Calculated properties

When the gas-phase dissociative electron attachment e⁻ + YCl2(SMe) → YCl(SMe)⁻ + Cl is calculated with CCSD(T)//ωB97X-D3(BJ) (remark: not checked against measurements), the 0 K thermochemical limit for the reaction is 3.87 eV.
When the electron-induced heterolytic cleavage GeH2FCl → GeHFCl⁺ + H⁻ in the gas phase is calculated with PBE0-D3(BJ)//ωB97X-D3(BJ) (remark: not checked against measurements), the 0 K thermochemical limit for the reaction is 11.30 eV.
We ran B2GP-PLYP-D3(BJ)//ωB97X-D3(BJ) on the SeF4 + O⁻ channel of DEA to gaseous SeOF4 (remark: not checked against measurements) and found that its 0 K thermochemical limit for the reaction is 0.40 eV.
When the gas-phase electron-impact dissociative ionization SiCl3(NSi2H6) + e⁻ → Cl⁺ + SiCl2(NSi2H6) + 2e⁻ is calculated with CCSD(T)//ωB97X-D3(BJ) (remark: not checked against measurements), the 0 K thermochemical limit for the reaction is 17.68 eV.
When the gas-phase dissociative ionization e⁻ + InH(OMe) → In(OMe) + H⁺ + 2 e⁻ is calculated with ωB97M-V//ωB97X-D3(BJ) (remark: not checked against measurements), the 0 K thermochemical limit for the reaction is 14.34 eV.
We ran r²SCAN-D4//ωB97X-D3(BJ) on the gas-phase dissociative electron attachment e⁻ + HSCH2CH2SH → HSCH2CH2S⁻ + H (parent molecule: 1,2-ethanedithiol) (remark: not checked against measurements) and found that its 0 K thermochemical limit for the reaction is 1.27 eV.
When the gas-phase dissociative ionization e⁻ + BCl(AsH3) → B(AsH3) + Cl⁺ + 2 e⁻ is calculated with CCSD(T)//ωB97X-D3(BJ) (remark: not checked against measurements; the neutral has a lower form), the 0 K thermochemical limit for the reaction is 17.93 eV.
When the gas-phase dissociative electron attachment e⁻ + TeO(OH)2 → TeO(OH) + OH⁻ is calculated with ωB97M-V//ωB97X-D3(BJ) (remark: not checked against measurements), the 0 K thermochemical limit for the reaction is 1.45 eV.
When the gas-phase EI fragmentation BFBr2 + e⁻ → [BFBr]⁺ + Br + 2e⁻ is calculated with ωB97M-V//ωB97X-D3(BJ) (remark: not checked against measurements), the 0 K thermochemical limit for the reaction is 11.89 eV.
When the gas-phase ion-pair formation e⁻ + IrCp(CO)(NH3) → IrCp(NH3)⁻ (rearranged) + CO⁺ + e⁻ is calculated with ωB97M-V//ωB97X-D3(BJ) (remark: not checked against measurements), the 0 K thermochemical limit for the reaction is 16.76 eV.
When ion-pair production in the gas phase (e + Pd(O2CH)2 → Pd(O2CH)⁺ + O2CH⁻ + e) is calculated with r²SCAN-D4//ωB97X-D3(BJ) (remark: not checked against measurements), the 0 K thermochemical limit for the reaction is 9.15 eV.
When the gas-phase reaction of Sn(O2CH) with a free electron to produce Sn and the O2CH⁻ anion is calculated with ωB97M-V//ωB97X-D3(BJ) (remark: not checked against measurements; an atom's spin-orbit lowering may be too small), the 0 K thermochemical limit for the reaction is 0.65 eV.